Simulation summary

formula; space group; functional; transverse speed of sound in a polycrystal [km/s]; elastic Debye temperature [K]
La₂Y₄LiAg₅; I4/mmm; PET-OMat-S (machine-learned potential); 1.730; 196.1
Cu₂In₂Te₃S; C2; PET-OMat-S (machine-learned potential); 1.865; 203.4
Eu₂Zn₃In; Cm; PET-OMat-S (machine-learned potential); 1.673; 192.4
Cs₂O₈IBr; I4̄m2; MACE-MPA-0 (machine-learned potential); 1.256; 146.3
KAlSeS; C2; PET-OMat-S (machine-learned potential); 1.746; 186.7
Ba₂Sr₂O₃; Cmm2; PBEsol; 1.703; 187.5
YScIr₆B; F4̄3m; r2SCAN; 2.868; 387.2
Rh₄CuNiAl₆; C2/m; PET-OMat-S (machine-learned potential); 3.038; 427.6
Ta₅MoSi₈; Amm2; MACE-MPA-0 (machine-learned potential); 3.244; 437.2
Sr₂La₆LiMg₃; I4mm; PET-OMat-S (machine-learned potential); 1.786; 179.3
Hg2Zn8S2Te3Se5; C2; Stillinger-Weber (force field); 2.217; 253.1
Ga₂Sc₃InN₆; P1; PET-OMat-S (machine-learned potential); 3.381; 469.3
CsK5H4F2; C2/m; PBEsol; 2.274; 267.9
Y₄BSeS₂; Cmmm; r2SCAN; 3.554; 420.1
SrAs₂Se₄; P1; PBEsol; 1.195; 131.7
FrRbK2BrCl3; Pm; PBEsol; 1.540; 154.8
Co₂AgAl₄; R3̄m; PBEsol; 3.054; 424.7
Ti10TaNbSb4; I-42m; PET-MAD-S 1.6 (machine-learned potential); 2.498; 320.3
La4Ru4SnGeSi2; I4mm; MACE-MPA-0 (machine-learned potential); 2.172; 253.2
Be₂GeSiAs₂P₂; P1; r2SCAN; 4.213; 526.5
Cd₃Zn₂Te₅; Cm; PBEsol; 1.724; 182.2
Cd₅ZnS₄TeSe; Pm; Stillinger-Weber (force field); 2.612; 292.4
Mg₂AsP₇; P1; PET-OMat-S (machine-learned potential); 3.337; 404.3
Ti5Se3S; Cm; PET-OMAD-S (machine-learned potential); 3.055; 392.0